Computed values

Task: estimate the revPBE+D3(BJ) result for InAlN2 in R3m.
Answer: electron effective mass 0.15 electron masses

Task: estimate the DFT-r2SCAN result for zinc monoxide (+2% (0001) biaxial strain).
Answer: electron effective mass 0.19 electron masses
As measured, unstrained ZnO (P63mc) has an electron mass of 0.28 m_e (density-of-states).

Task: estimate the DFT-PBEsol result for Ba2PI in R-3m, no. 166.
Answer: electron effective mass 0.44 electron masses

Q: What does DFT-PBEsol give for indium gallium nitride (In2GaN3) in P-3m1, no. 164 (remark: doubtful)?
A: The electron effective mass is 0.22 electron masses.